Relaxed structures from a DFT study of these cases:
- Al on Si's site with added H near the interface of SiO2 on Si(001)
- Al on Si's site near the interface of SiO2 on Si(001)

They can include metastable forms and reference structures, such as a clean host or a free molecule. Learned potentials proposed many of the starting structures, and made any amorphous part.

A periodic cell (AlH7O86Si165, charge -1, net moment 1 μB), relaxed in r2SCAN:
259
Lattice="12.1738 0 0 0 12.1738 0 -0.3008 0.1299 29.8115" pbc="T T T"
O 5.985 6.069 0.092
Si 9.37 11.249 0.116
O 3.819 1.391 0.196
Si 2.471 8.948 0.409
Si 2.271 0.925 0.542
O 10.43 10.088 0.475
Si 4.498 5.555 0.643
Si 11.742 7.677 0.631
Si 7.125 10.569 0.631
Si 5.295 1.923 0.696
Si 11.919 3.907 0.728
Si 7.47 6.617 0.674
Si 9.57 3.286 0.887
O 9.896 0.311 1.002
Si 2.332 10.983 1.679
Si 3.53 7.342 1.826
Si 6.122 0.083 1.923
Si 1.13 2.436 1.948
Si 7.212 8.59 1.929
Si 10.921 9.43 1.923
Si 8.427 4.967 2.033
Si 12.117 5.867 1.977
Si 4.833 3.737 2.069
Si 9.673 1.399 2.213
Si 4.181 11.563 3.144
Si 5.336 8.011 3.241
Si 0.525 10.418 3.162
Si 2.931 3.142 3.314
Si 1.774 6.642 3.257
Si 9.05 9.091 3.325
Si 7.817 0.692 3.428
Si 11.593 1.786 3.445
Si 6.655 4.289 3.408
Si 10.263 5.555 3.383
Si 1.136 8.55 4.543
Si 3.556 1.223 4.562
Si 6.004 6.182 4.643
Si 4.76 9.807 4.629
Si 10.892 3.68 4.69
Si 2.377 4.919 4.723
Si 8.449 10.961 4.662
Si -0.037 12.113 4.72
Si 7.218 2.486 4.784
Si 9.663 7.344 4.756
Si 1.791 0.613 6.018
Si 5.344 1.843 6.018
Si 0.535 4.307 6.049
Si 4.213 5.532 6.042
Si 11.533 7.972 6.019
Si 2.94 9.156 5.977
Si 6.602 10.374 6.009
Si 10.269 11.554 6.039
Si 9.079 3.073 6.074
Si 7.812 6.736 6.059
Si 6.001 0.034 7.371
Si 9.675 1.223 7.389
Si 1.155 2.457 7.371
Si 4.788 3.681 7.383
Si 8.444 4.902 7.408
Si -0.062 6.137 7.39
Si 3.578 7.356 7.38
Si 7.21 8.565 7.4
Si 10.889 9.758 7.417
Si 2.37 10.97 7.378
Si 7.833 0.646 8.737
Si 11.499 1.846 8.732
Si 2.966 3.087 8.747
Si 10.281 5.519 8.746
Si 1.762 6.724 8.75
Si 4.188 11.591 8.736
Si 6.618 4.272 8.754
Si 5.401 7.94 8.766
Si 9.044 9.15 8.762
Si 0.543 10.394 8.758
Si -0.061 0.055 10.121
Si 3.57 1.252 10.098
Si 7.244 2.465 10.128
Si 10.898 3.674 10.089
Si 2.375 4.904 10.13
Si 6.006 6.089 10.131
Si 9.636 7.311 10.119
Si 1.135 8.547 10.094
Si 4.807 9.787 10.1
Si 8.448 11.002 10.098
Si 11.474 7.92 11.436
Si 2.977 9.159 11.417
Si 1.757 0.668 11.495
Si 5.394 1.856 11.455
Si 9.076 3.11 11.479
Si 0.549 4.253 11.461
Si 4.19 5.509 11.521
Si 7.83 6.68 11.515
Si 6.628 10.4 11.463
Si 10.269 11.633 11.455
Si 9.696 1.302 12.834
Si -0.088 6.078 12.762
Si 3.627 7.412 12.821
Si 7.232 8.56 12.796
Si 10.833 9.761 12.754
Si 2.359 10.961 12.768
Si 6.006 12.227 12.825
Si 1.19 2.483 12.918
Si 4.802 3.645 12.862
Si 8.449 4.871 12.942
Al 1.862 6.451 14.13
Si 9.019 9.214 14.139
Si 0.489 10.357 14.061
Si 4.167 11.526 14.139
Si 7.831 0.762 14.161
Si 10.362 5.519 14.211
Si 5.434 7.983 14.175
Si 11.504 1.893 14.252
Si 3.071 2.973 14.32
Si 6.58 4.222 14.287
H 0.903 7.346 15.333
Si 8.365 11.084 15.434
Si 6.001 6.159 15.502
Si 9.747 7.429 15.475
Si -0.101 12.13 15.468
Si 3.62 1.069 15.627
Si 4.8 9.766 15.565
Si 10.955 3.723 15.661
Si 2.595 4.779 15.739
Si 7.167 2.398 15.762
Si 0.927 8.809 15.765
Si 7.963 6.59 16.665
Si 1.807 0.112 16.827
Si 6.451 10.929 16.797
Si 10.225 11.49 16.768
Si 8.916 3.557 16.9
Si 2.881 9.383 16.882
Si 5.555 1.048 17.014
Si 0.706 4.329 16.988
Si 11.128 8.575 17.038
Si 4.399 5.532 17.09
O 8.326 5.07 17.162
O 2.4 10.86 17.406
O 10.531 10.026 17.466
O 0.396 5.819 17.603
H 9.982 0.3 17.857
H 5.009 4.399 17.853
O 7.85 7.611 17.939
O 1.264 0.814 18.197
O 3.095 8.409 18.194
O 6.911 10.16 18.194
O 0.981 3.405 18.322
O 9.25 3.098 18.445
O 11.305 7.865 18.495
Si 4.178 7.288 18.682
Si 7.048 8.678 18.836
Si 11.717 6.354 18.865
O 10.393 5.46 19.024
O 5.553 8.09 19.018
Si 1.58 2.116 19.085
Si 4.61 1.365 19.207
O 3.196 2.21 19.258
Si 9.688 4.136 19.615
O 4.338 12.04 19.819
O 5.622 2.154 20.207
O 0.449 6.325 20.187
O 3.727 6.714 20.162
O 7.86 8.812 20.226
O 0.805 1.943 20.501
O 10.775 3.402 20.526
O 8.416 4.625 20.459
H 2.15 11.002 20.591
O 6.081 5.717 20.816
O 8.006 1.474 21.08
H 2.434 7.941 21.117
O 8.722 11.149 21.141
Si 3.477 11.395 21.056
O 10.598 0.864 21.164
Si 11.55 2.184 21.215
Si 4.718 6.354 21.413
Si 6.557 2.034 21.52
Si 7.282 4.921 21.544
Si 8.14 9.697 21.547
Si 9.111 0.445 21.661
Si 0.561 6.927 21.676
O 4.231 10.105 21.682
O 1.748 8.016 21.791
O 6.739 3.516 22.146
O 11.344 7.642 22.067
O 3.35 0.348 22.217
O 5.078 7.701 22.22
O 4.014 5.241 22.347
O 6.742 9.816 22.339
O 9.221 9.037 22.529
O 5.87 1.069 22.638
Si 5.25 9.262 22.598
O 0.789 5.655 22.651
O 11.786 2.64 22.751
O 7.79 5.844 22.776
Si 4.345 1.131 23.215
O 3.91 2.681 23.181
O 9.979 4.57 23.213
Si 10.414 8.233 23.233
O 9.019 0.543 23.277
Si 3.885 4.226 23.6
Si 11.005 3.508 23.872
Si 8.967 5.651 23.871
O 9.758 7.036 24.115
Si 1.083 5.297 24.191
O 11.31 9.148 24.231
O 4.985 9.435 24.196
O 2.462 4.489 24.307
O 11.297 0.235 24.463
Si 9.847 0.934 24.6
O 4.257 0.445 24.687
O 5.053 4.504 24.695
O 10.096 2.521 24.769
O -0.088 4.322 24.758
O 1.147 6.665 25.031
O 1.703 11.992 24.96
O 4.815 7.05 25.126
O 8.394 5.111 25.271
Si 5.442 8.505 25.449
O 7.069 8.491 25.592
Si 0.226 12.161 25.606
Si 11.189 9.38 25.841
Si 3.093 12.272 25.761
O 9.065 0.436 25.898
Si 4.953 5.622 25.865
O 9.594 9.428 26.088
O -0.237 10.755 26.305
Si 1.126 7.375 26.483
O 2.271 8.519 26.498
O 0.322 1.325 26.557
O 11.872 8.137 26.641
Si 8.079 9.259 26.614
O 2.917 1.392 26.727
Si 7.754 5.071 26.749
O 3.318 10.999 26.725
O 3.678 5.264 26.768
O 6.288 5.751 26.753
O 7.456 10.744 26.808
O 4.828 8.969 26.877
O 7.452 3.547 27.175
Si 8.276 12.087 27.186
Si 3.333 9.474 27.258
Si 1.566 1.928 27.457
O 1.762 3.549 27.607
O 1.386 6.205 27.591
O 7.267 1.03 27.75
Si 2.482 5.008 27.817
O 8.741 5.865 27.762
O 8.176 8.459 28.01
Si 7.283 2.511 28.399
O 9.325 11.72 28.357
Si 8.747 7.147 28.795
O 3.03 9.378 28.843
O 1.275 1.208 28.878
H -0.155 4.273 29.129
O 5.889 2.61 29.231
H 6.047 10.488 29.191
O 8.563 2.794 29.336
O 3.167 5.156 29.276
O 10.279 7.424 29.312
O 0.679 8.456 29.799

A periodic cell (AlH7O86Si165, charge -1, net moment 1 μB), relaxed in r2SCAN:
259
Lattice="12.1738 0 0 0 12.1738 0 -0.3008 0.1299 29.8115" pbc="T T T"
O 5.98 6.073 0.097
Si 9.366 11.252 0.122
O 3.814 1.396 0.203
Si 2.466 8.952 0.413
Si 2.265 0.928 0.547
O 10.424 10.089 0.479
Si 4.493 5.558 0.646
Si 11.737 7.679 0.634
Si 7.121 10.573 0.636
Si 5.29 1.927 0.701
Si 11.914 3.91 0.732
Si 7.465 6.621 0.678
Si 9.565 3.288 0.891
O 9.894 0.312 1.011
Si 2.328 10.987 1.684
Si 3.526 7.345 1.83
Si 6.118 0.088 1.927
Si 7.208 8.594 1.933
Si 10.917 9.432 1.927
Si 1.125 2.44 1.952
Si 8.423 4.971 2.036
Si 12.113 5.87 1.981
Si 4.829 3.742 2.073
Si 9.669 1.402 2.218
Si 4.177 11.567 3.148
Si 5.332 8.015 3.245
Si 0.52 10.421 3.165
Si 2.926 3.146 3.317
Si 1.77 6.646 3.261
Si 9.046 9.096 3.329
Si 7.813 0.697 3.433
Si 6.652 4.294 3.41
Si 10.259 5.559 3.387
Si 11.588 1.792 3.45
Si 1.131 8.554 4.545
Si 3.553 1.228 4.566
Si 6.001 6.187 4.648
Si 4.757 9.811 4.633
Si 10.887 3.685 4.696
Si 2.373 4.923 4.727
Si 8.446 10.966 4.667
Si -0.042 12.116 4.722
Si 7.216 2.494 4.787
Si 9.66 7.348 4.76
Si 1.785 0.616 6.019
Si 5.343 1.85 6.019
Si 4.21 5.535 6.045
Si 11.529 7.977 6.022
Si 2.936 9.162 5.978
Si 6.598 10.377 6.013
Si 10.266 11.559 6.044
Si 9.074 3.079 6.082
Si 0.531 4.311 6.053
Si 7.81 6.74 6.063
Si 6.004 0.043 7.368
Si 9.674 1.23 7.394
Si 1.15 2.458 7.373
Si 4.784 3.685 7.387
Si 8.44 4.909 7.417
Si -0.067 6.141 7.393
Si 3.575 7.361 7.379
Si 7.21 8.568 7.403
Si 10.886 9.762 7.421
Si 2.365 10.975 7.38
Si 7.832 0.65 8.742
Si 11.497 1.851 8.74
Si 2.962 3.083 8.747
Si 1.759 6.731 8.748
Si 4.188 11.607 8.726
Si 6.612 4.278 8.762
Si 10.28 5.524 8.756
Si 5.397 7.944 8.766
Si 9.042 9.155 8.769
Si 0.539 10.401 8.762
Si -0.063 0.058 10.128
Si 3.566 1.254 10.107
Si 7.24 2.467 10.131
Si 10.896 3.68 10.101
Si 2.353 4.899 10.119
Si 6 6.1 10.142
Si 9.639 7.317 10.128
Si 1.125 8.55 10.094
Si 4.822 9.807 10.082
Si 8.452 11.009 10.107
Si 2.976 9.208 11.383
Si 1.754 0.664 11.504
Si 5.395 1.851 11.459
Si 9.07 3.108 11.483
Si 0.547 4.255 11.474
Si 4.175 5.457 11.512
Si 7.829 6.68 11.522
Si 11.472 7.934 11.455
Si 6.63 10.409 11.467
Si 10.273 11.633 11.469
Si 3.795 7.455 12.684
Si 6.01 0.055 12.838
Si 9.694 1.304 12.842
Si -0.089 6.083 12.764
Si 7.258 8.573 12.794
Si 10.864 9.778 12.782
Si 2.346 10.963 12.794
Si 1.184 2.482 12.922
Si 4.802 3.627 12.881
Si 8.44 4.865 12.944
H 2.669 7.434 13.713
Si 9.037 9.219 14.146
Si 0.51 10.333 14.126
Si 4.166 11.533 14.146
Si 7.836 0.76 14.175
Si 10.348 5.521 14.207
Si 5.479 8.008 14.197
Si 11.501 1.897 14.258
Si 3.058 2.975 14.324
Si 6.576 4.221 14.296
Al 1.45 6.554 14.552
Si 8.371 11.081 15.45
Si 5.991 6.157 15.511
Si 9.743 7.426 15.478
Si -0.097 12.141 15.467
Si 3.608 1.075 15.636
Si 4.77 9.772 15.58
Si 10.95 3.725 15.664
Si 2.583 4.772 15.748
Si 0.977 8.634 15.694
Si 7.165 2.397 15.772
Si 7.959 6.594 16.668
Si 1.797 0.111 16.841
Si 6.445 10.926 16.797
Si 10.25 11.47 16.77
Si 8.913 3.562 16.906
Si 2.819 9.381 16.878
Si 5.549 1.048 17.018
Si 0.704 4.293 17.01
Si 11.199 8.544 16.991
Si 4.376 5.549 17.095
O 8.32 5.074 17.166
O 10.601 10 17.418
O 2.411 10.873 17.418
O 0.401 5.783 17.623
H 4.994 4.414 17.849
H 10 0.251 17.884
O 7.836 7.613 17.941
O 1.254 0.8 18.218
O 3.076 8.427 18.206
O 6.902 10.162 18.196
O 0.964 3.381 18.349
O 9.25 3.101 18.45
O 11.327 7.852 18.469
Si 4.157 7.307 18.687
Si 7.036 8.68 18.838
Si 11.721 6.347 18.869
O 10.39 5.462 19.04
O 5.54 8.095 19.022
Si 1.573 2.096 19.109
Si 4.609 1.36 19.215
O 3.19 2.197 19.273
Si 9.687 4.136 19.625
O 4.347 12.035 19.83
O 5.619 2.156 20.212
O 0.448 6.327 20.195
O 3.718 6.719 20.165
O 7.847 8.814 20.23
O 0.802 1.928 20.527
O 10.771 3.395 20.534
O 8.41 4.621 20.466
H 2.149 11.004 20.589
O 6.073 5.717 20.818
O 8.001 1.479 21.089
H 2.421 7.954 21.127
O 8.708 11.151 21.148
Si 3.475 11.392 21.06
O 10.591 0.859 21.179
Si 11.543 2.179 21.229
Si 4.709 6.354 21.413
Si 6.551 2.037 21.526
Si 7.275 4.922 21.547
Si 8.129 9.697 21.552
Si 9.101 0.445 21.671
Si 0.555 6.927 21.684
O 4.222 10.099 21.687
O 1.742 8.014 21.808
O 11.336 7.641 22.072
O 3.346 0.344 22.222
O 6.73 3.519 22.153
O 5.071 7.696 22.227
O 4.005 5.24 22.346
O 6.734 9.813 22.348
O 9.214 9.038 22.532
O 5.863 1.072 22.645
Si 5.241 9.258 22.604
O 0.777 5.654 22.66
O 11.777 2.64 22.764
O 7.784 5.847 22.778
Si 4.338 1.131 23.218
O 3.9 2.681 23.185
O 9.973 4.573 23.221
Si 10.406 8.235 23.236
O 9.007 0.543 23.287
Si 3.877 4.227 23.601
Si 10.996 3.51 23.882
Si 8.959 5.655 23.874
O 9.748 7.04 24.121
Si 1.075 5.298 24.198
O 11.302 9.15 24.235
O 4.976 9.434 24.202
O 2.455 4.49 24.311
O 11.287 0.239 24.47
Si 9.837 0.937 24.607
O 4.25 0.448 24.692
O 5.044 4.506 24.696
O 10.085 2.525 24.778
O -0.095 4.323 24.768
O 1.141 6.666 25.038
O 1.694 11.997 24.965
O 4.806 7.051 25.134
O 8.385 5.115 25.275
Si 5.434 8.506 25.455
O 7.061 8.492 25.599
Si 0.218 12.164 25.611
Si 11.182 9.382 25.844
Si 3.085 12.275 25.765
O 9.056 0.44 25.906
Si 4.945 5.621 25.869
O 9.587 9.431 26.093
O -0.244 10.757 26.309
Si 1.119 7.377 26.488
O 2.263 8.522 26.505
O 0.314 1.326 26.564
O 11.865 8.139 26.646
Si 8.072 9.261 26.618
O 2.909 1.395 26.732
O 3.309 11.003 26.73
Si 7.747 5.072 26.752
O 3.671 5.261 26.773
O 6.279 5.748 26.759
O 7.449 10.746 26.817
O 4.821 8.972 26.883
O 7.449 3.547 27.179
Si 8.268 12.089 27.193
Si 3.325 9.478 27.262
Si 1.558 1.93 27.462
O 1.753 3.551 27.615
O 1.379 6.208 27.598
O 7.258 1.031 27.759
Si 2.475 5.009 27.822
O 8.733 5.867 27.766
O 8.171 8.462 28.015
Si 7.277 2.514 28.404
O 9.319 11.725 28.364
Si 8.741 7.149 28.798
O 3.024 9.383 28.848
O 1.27 1.21 28.884
H -0.16 4.277 29.133
O 5.883 2.616 29.236
H 6.043 10.492 29.197
O 8.556 2.796 29.342
O 3.161 5.159 29.281
O 10.273 7.425 29.316
O 0.674 8.459 29.804

A periodic cell (AlH7O86Si165, charge -1, net moment 1 μB), relaxed in r2SCAN:
259
Lattice="12.1738 0 0 0 12.1738 0 -0.3008 0.1299 29.8115" pbc="T T T"
O 5.975 6.07 0.092
Si 9.361 11.249 0.118
O 3.808 1.392 0.196
Si 2.462 8.95 0.41
Si 2.26 0.925 0.542
O 10.421 10.087 0.475
Si 4.488 5.556 0.643
Si 11.734 7.677 0.631
Si 7.116 10.57 0.631
Si 5.284 1.924 0.696
Si 11.909 3.908 0.729
Si 7.46 6.618 0.675
Si 9.56 3.286 0.886
O 9.888 0.311 1.003
Si 2.322 10.984 1.679
Si 3.521 7.343 1.827
Si 6.113 0.085 1.923
Si 1.121 2.438 1.948
Si 7.203 8.591 1.929
Si 10.913 9.429 1.923
Si 8.418 4.968 2.033
Si 12.109 5.867 1.978
Si 4.824 3.739 2.069
Si 9.665 1.4 2.212
Si 4.172 11.564 3.143
Si 5.327 8.013 3.241
Si 0.516 10.418 3.162
Si 2.921 3.143 3.314
Si 1.765 6.644 3.258
Si 9.042 9.092 3.325
Si 7.809 0.693 3.427
Si 11.584 1.787 3.444
Si 6.647 4.291 3.407
Si 10.255 5.556 3.383
Si 1.127 8.552 4.543
Si 3.548 1.224 4.562
Si 5.996 6.184 4.643
Si 4.751 9.809 4.628
Si 10.885 3.681 4.689
Si 2.369 4.921 4.723
Si 8.442 10.962 4.66
Si -0.045 12.114 4.718
Si 7.212 2.488 4.782
Si 9.656 7.346 4.755
Si 1.782 0.613 6.017
Si 5.338 1.844 6.015
Si 0.527 4.309 6.05
Si 4.205 5.534 6.041
Si 11.525 7.974 6.019
Si 2.932 9.159 5.976
Si 6.593 10.377 6.005
Si 10.262 11.555 6.038
Si 9.072 3.074 6.073
Si 7.805 6.738 6.058
Si 5.995 0.036 7.369
Si 9.67 1.224 7.388
Si 1.148 2.457 7.368
Si 4.782 3.682 7.379
Si 8.439 4.904 7.407
Si -0.069 6.14 7.391
Si 3.571 7.358 7.378
Si 7.201 8.568 7.396
Si 10.882 9.76 7.418
Si 2.361 10.971 7.378
Si 7.828 0.643 8.736
Si 11.493 1.846 8.732
Si 2.96 3.085 8.741
Si 6.614 4.272 8.75
Si 10.275 5.523 8.748
Si 1.755 6.73 8.747
Si 4.181 11.595 8.731
Si 5.395 7.943 8.764
Si 9.033 9.156 8.759
Si 0.536 10.395 8.761
Si -0.067 0.056 10.123
Si 3.565 1.254 10.097
Si 7.241 2.463 10.121
Si 10.893 3.676 10.089
Si 2.371 4.904 10.118
Si 6.003 6.089 10.124
Si 9.622 7.319 10.115
Si 1.13 8.549 10.1
Si 4.801 9.793 10.094
Si 8.443 11.003 10.105
Si 11.457 7.931 11.435
Si 2.978 9.159 11.419
Si 1.755 0.664 11.496
Si 5.396 1.847 11.45
Si 9.07 3.105 11.476
Si 0.552 4.254 11.453
Si 4.187 5.499 11.505
Si 7.819 6.679 11.514
Si 6.619 10.398 11.466
Si 10.268 11.629 11.464
Si 12.042 6.061 12.743
Si 9.691 1.302 12.836
Si 4.816 3.646 12.845
Si 3.62 7.38 12.801
Si 7.217 8.556 12.799
Si 10.852 9.771 12.777
Si 2.343 10.958 12.777
Si 6.005 12.225 12.833
Si 1.171 2.484 12.907
Si 8.435 4.861 12.936
Al 1.622 6.976 14.076
Si 9.011 9.213 14.13
Si 0.5 10.367 14.115
Si 4.16 11.523 14.138
Si 7.833 0.755 14.171
Si 10.333 5.523 14.207
Si 5.407 7.986 14.174
Si 11.497 1.904 14.254
Si 3.083 2.941 14.275
Si 6.576 4.215 14.289
H 2.324 5.864 15.244
Si 8.371 11.076 15.443
Si 5.998 6.159 15.493
Si 9.733 7.428 15.464
Si -0.101 12.159 15.471
Si 3.61 1.061 15.639
Si 4.779 9.765 15.575
Si 10.94 3.731 15.654
Si 0.997 8.661 15.665
Si 7.166 2.394 15.766
Si 2.7 4.554 15.923
Si 7.958 6.593 16.665
Si 1.796 0.098 16.849
Si 6.448 10.924 16.793
Si 10.251 11.461 16.763
Si 8.908 3.561 16.909
Si 2.834 9.382 16.865
Si 5.553 1.045 17.017
Si 0.672 4.27 17.031
Si 11.212 8.527 16.952
O 8.318 5.074 17.169
Si 4.489 5.509 17.164
O 10.628 9.986 17.384
O 2.417 10.865 17.43
O 0.453 5.78 17.612
H 9.994 0.219 17.895
H 5.163 4.418 17.927
O 7.824 7.607 17.942
O 1.252 0.777 18.233
O 3.078 8.39 18.172
O 6.91 10.164 18.195
O 0.912 3.347 18.362
O 11.352 7.843 18.434
O 9.251 3.102 18.452
Si 4.168 7.304 18.699
Si 11.751 6.347 18.85
Si 7.038 8.684 18.84
O 10.428 5.445 19.006
O 5.537 8.113 19.033
Si 1.56 2.076 19.12
Si 4.599 1.362 19.209
O 3.178 2.205 19.258
Si 9.702 4.142 19.617
O 4.331 12.04 19.827
O 5.605 2.16 20.209
O 0.46 6.337 20.187
O 3.717 6.726 20.176
O 7.853 8.814 20.229
O 0.803 1.915 20.544
O 10.777 3.398 20.536
O 8.432 4.654 20.454
H 2.141 11.003 20.597
O 6.078 5.723 20.812
O 7.991 1.468 21.072
H 2.429 7.955 21.143
Si 3.469 11.393 21.062
O 10.585 0.862 21.176
Si 11.54 2.178 21.236
O 8.715 11.148 21.153
Si 4.716 6.357 21.418
Si 6.548 2.039 21.516
Si 7.287 4.932 21.535
Si 8.13 9.696 21.553
Si 9.096 0.447 21.668
Si 0.554 6.933 21.68
O 4.22 10.1 21.685
O 1.739 8.022 21.812
O 6.747 3.523 22.131
O 11.332 7.643 22.062
O 3.346 0.347 22.222
O 5.078 7.699 22.23
O 4.012 5.241 22.347
O 6.732 9.82 22.342
O 9.208 9.031 22.537
O 5.863 1.081 22.642
Si 5.242 9.263 22.604
O 0.773 5.657 22.653
O 11.771 2.638 22.77
O 7.785 5.853 22.773
Si 4.338 1.135 23.218
O 3.898 2.684 23.181
O 9.964 4.566 23.221
Si 10.407 8.232 23.233
O 9.001 0.561 23.282
Si 3.875 4.228 23.602
Si 10.992 3.51 23.888
Si 8.956 5.654 23.874
O 9.756 7.033 24.119
Si 1.071 5.302 24.193
O 11.303 9.148 24.23
O 4.975 9.437 24.201
O 2.45 4.493 24.304
O 11.281 0.238 24.465
Si 9.833 0.939 24.607
O 4.248 0.45 24.69
O 5.042 4.506 24.697
O 10.085 2.525 24.789
O -0.099 4.33 24.766
O 1.139 6.671 25.031
O 1.691 11.998 24.959
O 4.804 7.051 25.13
O 8.375 5.117 25.271
Si 5.432 8.506 25.453
O 7.059 8.49 25.595
Si 0.214 12.164 25.605
Si 11.179 9.382 25.839
Si 3.082 12.275 25.761
O 9.049 0.435 25.9
Si 4.941 5.623 25.869
O 9.584 9.43 26.085
O -0.246 10.757 26.302
Si 1.115 7.378 26.484
O 2.261 8.521 26.502
O 0.31 1.327 26.558
O 11.862 8.139 26.641
Si 8.07 9.259 26.614
O 2.905 1.395 26.728
O 3.306 11.001 26.724
Si 7.74 5.071 26.751
O 3.664 5.263 26.768
O 6.274 5.75 26.76
O 7.444 10.742 26.812
O 4.818 8.972 26.881
O 7.441 3.546 27.173
Si 8.263 12.086 27.19
Si 3.322 9.477 27.26
Si 1.553 1.929 27.459
O 1.749 3.55 27.609
O 1.373 6.206 27.592
O 7.253 1.029 27.753
Si 2.47 5.009 27.819
O 8.73 5.864 27.763
O 8.171 8.459 28.009
Si 7.271 2.512 28.4
O 9.314 11.721 28.358
Si 8.738 7.146 28.796
O 3.02 9.383 28.845
O 1.264 1.208 28.879
H -0.165 4.275 29.129
O 5.877 2.613 29.23
H 6.039 10.489 29.191
O 8.551 2.795 29.336
O 3.156 5.158 29.276
O 10.271 7.422 29.312
O 0.67 8.456 29.799
